Relaxed structures from a DFT study of interstitial O near the interface of amorphous HfO2 on amorphous InGaZn4O7

They can include metastable forms and reference structures, such as a clean host or a free molecule. Learned potentials proposed many of the starting structures, and made any amorphous part.

A periodic cell (Ga11Hf40In11O158Zn44), relaxed in r2SCAN:
264
Lattice="11 0 0 0 11 0 0 0 26.5684" pbc="T T T"
O 4.38 8.608 0.149
O 10.922 7.104 0.518
O 2.935 6.476 0.663
O 9.698 9.503 0.78
In 1.459 2.495 0.852
O 6.775 8.974 0.909
Zn 7.313 7.108 1.089
Zn 0.168 10.753 1.068
O 6.181 5.536 1.302
Zn 5.909 1.781 1.421
O 1.262 4.466 1.472
Zn 2.877 8.356 1.488
O 5.152 10.971 1.531
O 1.847 9.932 1.581
In 7.998 10.517 1.571
O 10.865 1.558 2.027
Zn 4.439 6.026 1.95
Zn 10.076 7.926 2.075
Zn 3.319 0.047 2.195
O 7.826 1.443 2.304
O 2.632 1.859 2.475
Zn 5.543 9.134 2.508
O 5.442 3.22 2.593
O 8.918 4.146 2.671
Zn 6.944 4.379 2.694
Ga 9.315 2.381 2.761
O 8.395 7.254 2.781
O 4.269 7.783 2.888
Zn 1.485 5.192 3.202
O 3.475 5.4 3.56
O 0.124 6.556 3.622
O 7.037 9.968 3.57
Zn 0.999 1.851 3.726
In 3.747 3.221 3.716
O 10.214 9.294 3.703
In 9.076 5.729 4.127
O 3.978 10.614 4.052
Zn 5.785 0.247 4.382
O 1.722 3.549 4.42
Zn 8.189 8.691 4.427
O 9.975 1.92 4.506
Ga 0.443 8.135 4.496
O 2.249 8.349 4.541
O 7.114 4.917 4.622
Ga 3.648 6.983 4.645
Zn 10.108 10.982 4.67
O 5.039 2.085 5.032
O 1.258 0.296 5.098
Ga 2.739 10.022 5.204
Zn 6.378 3.391 5.451
O 8.353 7.234 5.676
O 5.123 7.415 5.684
Zn 1.089 4.748 5.896
O 10.071 4.957 5.852
O 8.823 10.505 6.036
Zn 9.595 3.082 6.099
Zn 6.558 6.163 6.1
O 2.582 6.032 6.173
O 0.09 8.662 6.251
O 5.978 10.875 6.396
Ga 1.168 1.354 6.645
O 7.775 2.478 6.744
Zn 5.396 8.997 6.749
Zn 4.655 1.346 6.759
Ga 7.636 0.58 6.928
O 0.508 3.028 6.918
O 5.394 4.485 6.878
O 0.378 7.364 6.895
O 3.316 9.457 6.909
O 2.846 1.113 7.391
In 9.441 6.524 7.371
Zn 9.965 9.778 7.446
Zn 3.754 5.234 7.493
Zn 2.205 7.685 7.623
O 0.063 0.378 7.75
O 7.598 5.566 7.974
In 6.614 3.656 8.417
O 6.362 8.368 8.371
O 5.238 2.032 8.502
Ga 2.699 10.49 8.482
O 7.739 0.289 8.736
Zn 0.652 3.87 8.724
O 9.399 8.434 8.722
O 10.584 5.463 8.791
O 2.622 4.165 8.893
O 3.582 6.893 8.86
O 1.546 9.12 8.9
Zn 3.342 2.381 9.233
Ga 0.271 0.952 9.489
Zn 4.662 8.401 9.49
Zn 5.77 0.583 9.641
In 6.724 6.472 9.635
O 4.23 10.289 9.607
In 7.705 9.359 9.82
O 2.076 0.825 9.85
O 10.681 2.613 9.857
O 5.358 4.891 10.041
In 10.964 8.938 10.265
Zn 8.316 1.366 10.421
O 7.39 3.124 10.403
O 10.127 10.88 10.395
In 3.309 5.519 10.466
Ga 10.283 5.903 10.511
O 8.423 6.125 10.9
O 6.063 8.013 10.89
O 0.561 7.111 11.039
O 6.933 0.004 11.094
O 4.108 2.11 11.055
Zn 5.602 3.363 11.375
O 8.957 8.86 11.492
In 3.338 10.997 11.54
Zn 8.411 4.274 11.655
Zn 10.768 2.645 11.811
O 10.413 4.563 11.784
O 1.595 9.817 11.937
O 2.295 4.599 12.081
O 3.71 6.913 12.091
Zn 2.057 7.972 12.167
Zn 9.438 10.619 12.247
O 9.09 1.597 12.306
Zn 2.756 2.673 12.402
Zn 8.298 7.398 12.559
Ga 5.16 7.962 12.613
O 4.726 9.76 12.59
Zn 6.395 10.789 12.944
O 1.031 1.83 12.979
Zn 0.581 5.451 13.102
O 5.146 4.022 13.168
O 6.549 7.024 13.431
O 3.707 0.952 13.466
O 8.174 4.102 13.574
Zn 3.489 5.126 13.618
Zn 1.053 10.868 13.692
O 6.54 1.62 13.782
O 1.39 7.129 13.772
Ga 8.273 2.271 13.875
O 9.546 6.668 13.89
O 10.214 9.973 13.884
Zn 6.479 5.088 13.995
Zn 10.743 8.125 14.337
O 7.176 9.585 14.275
O 2.954 3.219 14.399
Zn 4.08 10.274 14.604
Hf 4.806 2.245 14.681
O 10.937 4.272 14.651
O 4.521 8.212 14.705
O 2.188 9.729 14.886
Hf 1.14 2.694 14.99
O 9.32 1.527 15.191
Hf 9.278 5.256 15.347
O 3.108 5.765 15.431
Hf 2.578 7.722 15.423
Hf 8.747 10.326 15.376
Hf 6.513 7.845 15.536
O 0.981 0.858 15.603
O 7.264 5.894 15.623
O 4.759 0.695 16.019
O 5.105 3.775 16.035
O 8.467 8.347 16.12
O 8.193 3.754 16.232
O 0.646 7.934 16.157
O 7.527 0.464 16.535
O 10.251 9.995 16.625
O 1.837 3.316 16.812
Hf 1.312 10.281 16.87
O 5.37 6.573 17.012
O 5.866 9.107 17.005
Hf 3.386 4.641 17.117
O 9.811 6.022 17.125
Hf 8.724 2.064 17.231
O 2.901 8.778 17.189
Hf 6.599 4.712 17.381
Hf 10.103 8.026 17.474
Hf 5.839 0.074 17.664
O 1.945 0.701 18.083
O 10.243 3.512 18.065
Hf 4.464 7.922 18.194
O 10.154 1.028 18.293
O 7.235 2.864 18.335
O 2.964 6.23 18.31
Hf 0.904 2.307 18.514
O 4.879 4.269 18.499
O 0.335 9.384 18.644
O 7.677 5.811 18.741
O 8.744 8.661 18.916
O 7.493 0.295 18.999
O 4.733 9.876 18.971
O 5.08 1.49 19.206
O 2.306 3.8 19.223
Hf 9.559 5.108 19.185
O 0.266 6.831 19.306
Hf 9.352 10.601 19.56
O 5.623 7.409 19.832
Hf 4.176 3.229 20.088
Hf 1.829 5.669 20.083
Hf 7.197 1.984 20.323
Hf 7.648 7.685 20.297
O 8.639 3.631 20.381
Hf 1.066 8.773 20.377
O 0.623 1.995 20.515
O 2.383 10.317 20.542
O 2.745 7.569 20.604
Hf 4.343 10.968 20.554
O 10.937 4.665 20.734
O 8.974 1.112 20.849
O 8.966 6.398 20.938
O 10.868 10.345 21.045
O 5.885 3.412 21.108
O 3.322 1.668 21.186
O 3.566 5.005 21.187
O 8.331 9.511 21.276
O 6.149 0.511 21.43
Hf 10.005 2.735 21.565
Hf 4.671 7.368 21.667
Hf 1.574 0.71 21.835
O 4.684 9.437 21.891
O 10.94 7.99 22.051
O 6.686 7.982 22.16
O 1.392 5.943 22.303
Hf 10.207 5.888 22.469
O 5.729 5.875 22.644
O 7.836 2.522 22.667
Hf 6.558 10.035 22.727
Hf 9.85 9.868 22.82
O 10.829 1.145 22.942
O 1.722 3.266 22.966
Hf 6.529 4.059 22.974
O 1.674 9.716 22.978
Hf 2.949 4.689 23.142
O 10.284 3.933 23.198
O 8.257 5.476 23.441
O 3.547 7.26 23.359
Hf 1.519 7.715 23.453
O 4.609 3.477 23.633
O 8.257 10.877 23.563
O 2.349 1.001 23.778
O 8.806 8.261 23.762
Hf 7.08 7.066 24.089
O 5.703 0.583 24.23
Hf 0.529 2.463 24.486
O 10.939 6.709 24.451
O 6.025 8.881 24.511
Hf 7.742 1.503 24.654
O 10.787 9.646 24.677
Hf 4.046 1.882 24.856
Zn 9.123 4.137 24.895
O 2.444 5.664 24.869
O 7.166 3.568 24.973
Hf 1.831 10.427 24.978
O 9.531 2.084 25.103
O 5.573 6.107 25.256
O 2.135 8.411 25.277
Hf 3.885 7.16 25.479
O 2.377 2.898 25.595
Hf 9.828 8.095 25.601
O 10.965 4.1 25.731
O 3.642 0.017 25.766
O 8.168 6.998 25.898
O 0.805 0.851 26.05
Hf 5.538 10.178 26.073
O 7.253 0.404 26.325
Zn 5.891 4.391 26.264
O 5.088 2.598 26.383
Hf 1.075 5.629 26.405

A periodic cell (Ga11Hf40In11O158Zn44), relaxed in r2SCAN:
264
Lattice="11 0 0 0 11 0 0 0 26.5684" pbc="T T T"
O 4.398 8.658 0.101
O 2.972 6.494 0.644
O 10.972 7.136 0.561
In 1.42 2.586 0.819
O 6.77 8.95 0.904
O 9.731 9.487 0.908
Zn 0.138 10.812 1.024
Zn 7.338 7.103 1.107
O 6.177 5.538 1.341
O 5.289 0.044 1.391
Zn 5.962 1.865 1.411
Zn 2.87 8.389 1.421
O 1.884 10.003 1.365
O 1.285 4.535 1.476
In 7.982 10.504 1.558
Zn 3.391 0.181 1.809
O 10.851 1.594 2
Zn 4.424 6.03 1.969
Zn 10.203 7.917 2.198
O 7.806 1.446 2.279
O 2.625 1.891 2.404
Zn 5.49 9.206 2.47
O 5.461 3.194 2.694
O 8.919 4.137 2.659
Zn 6.938 4.389 2.729
Ga 9.295 2.369 2.758
O 8.45 7.219 2.778
O 4.225 7.811 2.863
Zn 1.494 5.199 3.229
O 7.08 9.949 3.547
O 3.473 5.414 3.617
O 4.096 10.602 3.647
Zn 0.977 1.86 3.679
In 3.729 3.185 3.74
O 0.131 6.521 3.684
O 10.281 9.165 3.943
In 9.08 5.678 4.138
Zn 5.838 0.303 4.305
Zn 8.199 8.6 4.332
O 1.714 3.525 4.417
O 9.953 1.871 4.487
Ga 3.646 7.047 4.607
O 2.205 8.371 4.572
O 7.147 4.797 4.669
Ga 2.778 10.113 4.747
Zn 10.135 10.939 4.703
Ga 0.422 7.954 4.826
O 1.353 0.344 5.038
O 4.946 1.992 5.091
Zn 6.307 3.295 5.482
O 8.281 7.195 5.657
O 5.116 7.338 5.674
Zn 1.064 4.647 5.923
O 10.076 4.946 5.887
Zn 9.578 3.053 6.091
Zn 6.544 6.061 6.1
O 9.086 10.511 6.24
O 2.373 6.064 6.262
O 3.857 9.905 6.286
O 6.231 10.857 6.254
Zn 5.727 8.953 6.542
O 0.097 7.896 6.628
Ga 1.27 1.292 6.668
Zn 4.676 1.048 6.798
O 7.799 2.459 6.759
O 0.467 2.914 6.917
O 5.348 4.478 6.878
Ga 7.788 0.56 6.981
O 2.935 9.304 7.248
In 9.454 6.562 7.341
O 2.872 1.118 7.546
Zn 3.705 5.267 7.472
Zn 10.25 9.53 7.463
Zn 1.885 7.533 7.681
O 0.357 0.157 7.826
O 7.623 5.52 7.962
O 6.343 8.363 8.298
In 6.586 3.618 8.41
O 5.27 1.961 8.469
Zn 0.643 3.851 8.706
O 10.722 5.571 8.736
Ga 2.449 10.465 8.678
O 7.703 0.279 8.782
O 3.486 6.841 8.84
O 9.364 8.355 8.79
O 2.598 4.119 8.878
O 1.414 8.937 9.082
Zn 3.352 2.341 9.182
Zn 4.579 8.396 9.296
Ga 0.189 0.932 9.514
In 6.713 6.459 9.582
Zn 5.665 0.567 9.718
O 4.121 10.259 9.659
O 10.611 2.607 9.801
In 7.666 9.358 9.799
O 1.968 0.799 10.001
O 5.346 4.88 10.015
Zn 8.235 1.351 10.443
O 7.355 3.118 10.41
In 3.297 5.48 10.447
In 10.85 8.902 10.445
O 10.041 10.87 10.413
Ga 10.253 5.877 10.463
O 6.011 8.012 10.781
O 8.4 6.111 10.871
O 4.097 2.087 11.025
O 6.868 10.985 11.126
O 0.44 7.058 11.216
Zn 5.572 3.361 11.371
O 8.871 8.876 11.533
Zn 8.381 4.26 11.649
In 3.296 10.954 11.597
O 10.376 4.524 11.73
Zn 10.748 2.622 11.787
O 1.544 9.772 11.999
O 2.269 4.584 12.061
O 3.704 6.872 12.096
Zn 2.064 7.938 12.182
O 9.053 1.612 12.312
Zn 9.343 10.644 12.283
Zn 2.739 2.661 12.375
Ga 5.173 7.938 12.49
Zn 8.29 7.358 12.556
O 4.697 9.708 12.624
O 1.012 1.823 12.972
Zn 0.521 5.491 13.044
Zn 6.344 10.787 12.978
O 5.125 4.021 13.162
O 6.517 7.037 13.401
O 3.72 0.931 13.472
O 8.155 4.117 13.575
Zn 3.452 5.13 13.607
Zn 1.019 10.864 13.721
O 6.527 1.626 13.8
O 1.402 7.12 13.807
Ga 8.256 2.288 13.892
O 9.552 6.668 13.877
O 10.182 9.973 13.887
Zn 6.45 5.093 13.991
Zn 10.751 8.128 14.338
O 7.145 9.596 14.304
O 2.943 3.208 14.378
O 10.923 4.28 14.627
Zn 4.074 10.255 14.646
Hf 4.793 2.247 14.689
O 4.501 8.225 14.805
O 2.174 9.734 14.917
Hf 1.126 2.705 14.98
O 9.318 1.541 15.194
Hf 9.273 5.262 15.34
O 3.111 5.754 15.442
Hf 8.732 10.328 15.388
Hf 2.577 7.714 15.451
Hf 6.488 7.857 15.529
O 0.973 0.872 15.612
O 7.254 5.906 15.602
O 4.754 0.7 16.036
O 5.109 3.777 16.04
O 8.466 8.347 16.113
O 8.194 3.767 16.238
O 0.636 7.953 16.17
O 7.523 0.485 16.539
O 10.238 10.009 16.637
O 1.842 3.317 16.805
Hf 1.303 10.283 16.878
O 5.384 6.57 17.031
O 5.889 9.111 17.032
Hf 3.392 4.639 17.125
O 9.81 6.027 17.121
Hf 8.732 2.072 17.237
O 2.884 8.782 17.229
Hf 6.604 4.73 17.381
Hf 10.087 8.035 17.466
Hf 5.846 0.083 17.675
O 1.958 0.695 18.094
O 10.261 3.52 18.063
Hf 4.473 7.937 18.196
O 10.169 1.037 18.295
O 7.253 2.885 18.346
O 2.972 6.231 18.317
Hf 0.92 2.305 18.511
O 4.896 4.274 18.504
O 0.319 9.393 18.66
O 7.694 5.837 18.754
O 8.741 8.672 18.912
O 7.514 0.31 18.999
O 4.738 9.886 18.984
O 5.1 1.494 19.216
O 2.328 3.8 19.219
Hf 9.585 5.112 19.182
O 0.284 6.83 19.313
Hf 9.373 10.604 19.568
O 5.626 7.402 19.83
Hf 4.197 3.229 20.089
Hf 1.85 5.674 20.082
Hf 7.224 1.994 20.324
Hf 7.662 7.652 20.263
O 8.664 3.645 20.383
Hf 1.077 8.776 20.378
O 0.645 1.992 20.515
O 2.755 7.566 20.626
O 2.409 10.306 20.602
Hf 4.371 10.971 20.576
O 10.962 4.667 20.736
O 9.002 1.128 20.841
O 8.999 6.397 20.934
O 5.906 3.421 21.11
O 10.887 10.345 21.057
O 3.349 1.671 21.195
O 3.582 5 21.201
O 8.358 9.509 21.282
O 6.184 0.515 21.435
Hf 10.031 2.746 21.563
Hf 4.7 7.36 21.672
Hf 1.597 0.729 21.856
O 4.749 9.426 21.881
O 6.738 7.939 22.134
O 10.969 7.978 22.062
O 1.414 5.932 22.321
Hf 10.229 5.897 22.467
O 7.869 2.538 22.656
O 5.735 5.876 22.681
Hf 6.661 9.992 22.658
O 1.734 3.222 22.92
Hf 9.93 9.868 22.865
O 10.848 1.152 22.953
Hf 6.547 4.062 22.973
O 1.583 9.735 23.041
Hf 2.948 4.653 23.139
O 10.318 3.945 23.206
O 8.289 5.483 23.437
O 3.586 7.338 23.37
Hf 1.555 7.708 23.465
O 8.306 10.892 23.523
O 4.627 3.479 23.628
O 2.39 0.982 23.803
O 8.856 8.269 23.786
Hf 7.129 7.072 24.099
O 5.726 0.631 24.269
Hf 0.542 2.479 24.479
O 10.973 6.729 24.492
O 6.1 8.896 24.463
Hf 7.782 1.501 24.623
O 2.474 5.696 24.837
O 10.761 9.712 24.788
Hf 4.072 1.903 24.875
Zn 9.144 4.15 24.901
O 7.181 3.573 24.968
Hf 1.838 10.439 25.042
O 9.554 2.121 25.104
O 5.62 6.144 25.283
O 2.134 8.411 25.294
Hf 3.926 7.182 25.465
O 2.395 2.95 25.562
Hf 9.857 8.108 25.658
O 3.664 0.065 25.817
O 10.998 4.119 25.752
O 8.207 6.989 25.917
O 0.813 0.919 26.045
Hf 5.605 10.206 26.01
O 7.384 0.333 26.25
Zn 5.923 4.427 26.26
O 5.092 2.661 26.413
Hf 1.106 5.677 26.386

A periodic cell (Ga11Hf40In11O158Zn44), relaxed in r2SCAN:
264
Lattice="11 0 0 0 11 0 0 0 26.5684" pbc="T T T"
O 4.377 8.59 0.142
O 10.931 7.071 0.491
O 2.939 6.453 0.666
O 9.706 9.46 0.837
In 1.481 2.442 0.854
O 6.764 8.953 0.911
Zn 7.295 7.085 1.08
Zn 0.162 10.73 1.065
O 6.163 5.514 1.302
Zn 5.88 1.759 1.424
O 1.299 4.413 1.454
Zn 2.868 8.338 1.47
O 5.14 10.948 1.534
O 1.847 9.918 1.569
In 7.991 10.491 1.574
O 10.855 1.531 2.028
Zn 4.422 5.988 1.969
Zn 10.09 7.85 2.077
Zn 3.312 0.02 2.22
O 7.795 1.418 2.306
O 2.616 1.831 2.511
Zn 5.538 9.119 2.509
O 5.379 3.21 2.571
O 8.889 4.1 2.663
Zn 6.914 4.321 2.674
Ga 9.297 2.336 2.762
O 8.381 7.23 2.773
O 4.26 7.767 2.881
Zn 1.472 5.133 3.189
O 0.095 6.482 3.467
O 3.45 5.399 3.608
O 7.042 9.943 3.578
Zn 0.973 1.85 3.735
In 3.73 3.2 3.753
O 10.214 9.194 3.86
In 9.022 5.69 4.106
O 3.977 10.568 4.065
Zn 5.783 0.218 4.389
Zn 8.183 8.641 4.416
O 9.962 1.875 4.508
O 1.706 3.542 4.459
Ga 0.437 7.967 4.504
O 2.211 8.354 4.515
O 7.063 4.867 4.592
Ga 3.614 7.019 4.618
Zn 10.166 10.932 4.727
O 5.032 2.054 5.038
O 1.272 0.32 5.126
Ga 2.71 10.015 5.216
Zn 6.375 3.351 5.474
O 8.183 7.18 5.67
O 5.033 7.414 5.723
O 10.02 4.949 5.831
Zn 1.04 4.766 5.925
Zn 6.466 6.132 6.044
Zn 9.578 3.063 6.083
O 8.907 10.47 6.122
O 10.941 7.424 6.205
O 2.444 6.124 6.263
O 6.025 10.862 6.395
Ga 1.206 1.389 6.67
O 7.775 2.456 6.74
Zn 4.687 1.311 6.78
O 0.591 8.636 6.757
Zn 5.407 8.998 6.763
O 0.468 3.032 6.933
O 5.356 4.499 6.865
O 3.343 9.538 6.926
Ga 7.68 0.553 6.95
O 2.876 1.181 7.433
In 9.341 6.532 7.353
Zn 3.722 5.287 7.481
Zn 10.094 9.739 7.47
Zn 2.243 7.781 7.619
O 0.205 0.333 7.802
O 7.575 5.538 8.017
In 6.589 3.672 8.429
O 6.376 8.381 8.383
O 5.26 2.04 8.511
Ga 2.714 10.542 8.522
Zn 0.637 3.92 8.724
O 10.632 5.576 8.732
O 9.439 8.402 8.729
O 7.758 0.298 8.761
O 2.607 4.191 8.897
O 3.623 6.91 8.85
O 1.72 9.099 9.1
Zn 3.363 2.421 9.242
Ga 0.296 0.986 9.523
Zn 4.657 8.443 9.508
In 6.692 6.491 9.645
O 4.267 10.34 9.625
Zn 5.799 0.612 9.679
O 10.671 2.643 9.845
In 7.732 9.366 9.82
O 2.097 0.868 9.895
O 5.348 4.898 10.054
In 0.006 8.965 10.303
Zn 8.33 1.394 10.427
O 7.392 3.142 10.414
O 10.149 10.896 10.399
In 3.304 5.547 10.462
Ga 10.274 5.953 10.47
O 8.42 6.154 10.883
O 6.067 8.043 10.9
O 6.97 0.013 11.118
O 4.127 2.138 11.064
O 0.56 7.12 11.07
Zn 5.613 3.385 11.395
O 8.98 8.875 11.491
In 3.345 0.018 11.555
Zn 8.418 4.304 11.644
O 10.415 4.598 11.738
Zn 10.774 2.686 11.811
O 1.597 9.847 11.981
O 2.299 4.624 12.082
O 3.719 6.937 12.088
Zn 2.077 8.001 12.175
Zn 9.433 10.643 12.248
O 9.107 1.623 12.306
Zn 2.763 2.697 12.399
Zn 8.307 7.414 12.554
Ga 5.167 7.982 12.622
O 4.732 9.782 12.605
O 1.034 1.861 12.974
Zn 6.403 10.806 12.955
Zn 0.572 5.488 13.07
O 5.15 4.043 13.183
O 6.561 7.041 13.429
O 3.708 0.973 13.474
O 8.185 4.123 13.566
Zn 3.487 5.143 13.624
Zn 1.053 10.891 13.705
O 6.546 1.641 13.783
O 1.4 7.15 13.774
Ga 8.28 2.291 13.871
O 9.555 6.682 13.885
O 10.212 9.99 13.884
Zn 6.489 5.107 13.993
Zn 10.749 8.143 14.332
O 7.176 9.596 14.283
O 2.959 3.238 14.402
O 10.94 4.29 14.63
Zn 4.085 10.29 14.612
Hf 4.81 2.261 14.683
O 4.526 8.218 14.704
O 2.197 9.748 14.903
Hf 1.143 2.715 14.985
O 9.32 1.538 15.188
Hf 9.285 5.269 15.341
O 3.11 5.778 15.44
Hf 2.582 7.734 15.425
Hf 8.749 10.338 15.376
Hf 6.519 7.854 15.536
O 0.981 0.876 15.602
O 7.271 5.905 15.623
O 4.767 0.707 16.02
O 5.107 3.785 16.043
O 8.472 8.355 16.118
O 8.198 3.766 16.228
O 0.647 7.948 16.154
O 7.531 0.474 16.538
O 10.252 10.007 16.627
O 1.836 3.33 16.813
Hf 1.312 10.29 16.869
O 5.376 6.577 17.013
O 5.869 9.113 17.005
Hf 3.389 4.649 17.122
O 9.817 6.028 17.123
Hf 8.729 2.075 17.226
O 2.901 8.78 17.197
Hf 6.602 4.718 17.378
Hf 10.104 8.033 17.469
Hf 5.843 0.079 17.666
O 1.95 0.708 18.082
O 10.246 3.518 18.061
Hf 4.468 7.926 18.193
O 10.155 1.034 18.294
O 7.238 2.866 18.331
O 2.971 6.234 18.321
Hf 0.906 2.312 18.511
O 4.885 4.274 18.503
O 0.334 9.388 18.643
O 7.681 5.817 18.741
O 8.746 8.66 18.915
O 7.492 0.29 19.001
O 4.736 9.878 18.972
O 5.084 1.489 19.207
O 2.309 3.799 19.224
Hf 9.562 5.11 19.183
O 0.271 6.832 19.308
Hf 9.355 10.601 19.557
O 5.623 7.407 19.832
Hf 4.18 3.226 20.085
Hf 1.83 5.667 20.087
Hf 7.199 1.98 20.32
Hf 7.65 7.68 20.292
O 8.641 3.628 20.379
Hf 1.064 8.768 20.374
O 0.625 1.992 20.513
O 2.385 10.312 20.547
O 2.74 7.564 20.624
Hf 4.345 10.964 20.557
O 10.938 4.661 20.73
O 8.975 1.108 20.848
O 8.966 6.393 20.938
O 10.868 10.339 21.045
O 5.888 3.406 21.109
O 3.324 1.665 21.185
O 3.571 4.999 21.189
O 8.335 9.506 21.278
O 6.152 0.505 21.429
Hf 10.006 2.729 21.562
Hf 4.674 7.358 21.667
Hf 1.573 0.708 21.832
O 4.686 9.43 21.891
O 10.944 7.977 22.044
O 6.689 7.974 22.157
O 1.394 5.923 22.303
Hf 10.205 5.88 22.47
O 5.737 5.867 22.642
O 7.837 2.513 22.668
Hf 6.565 10.025 22.72
Hf 9.857 9.856 22.823
O 10.829 1.135 22.942
O 1.722 3.244 22.962
Hf 6.531 4.048 22.974
O 1.651 9.705 22.982
Hf 2.947 4.669 23.137
O 10.285 3.922 23.195
O 8.258 5.462 23.442
O 3.553 7.245 23.362
Hf 1.526 7.699 23.442
O 4.61 3.464 23.631
O 8.261 10.864 23.563
O 2.351 0.98 23.776
O 8.815 8.241 23.755
Hf 7.082 7.055 24.084
O 5.704 0.57 24.228
O 10.942 6.699 24.433
Hf 0.523 2.449 24.487
O 6.032 8.87 24.509
Hf 7.74 1.487 24.656
O 10.774 9.645 24.7
Hf 4.046 1.861 24.845
Zn 9.119 4.123 24.891
O 2.449 5.641 24.867
O 7.165 3.553 24.974
Hf 1.828 10.408 24.978
O 9.529 2.067 25.104
O 5.577 6.093 25.253
O 2.134 8.393 25.271
Hf 3.887 7.137 25.478
O 2.374 2.877 25.591
Hf 9.835 8.07 25.597
O 10.957 4.087 25.723
O 3.642 0 25.762
O 8.167 6.989 25.898
O 0.803 0.834 26.054
Hf 5.536 10.161 26.068
O 7.258 0.374 26.321
Zn 5.883 4.371 26.259
O 5.089 2.573 26.375
Hf 1.086 5.59 26.403
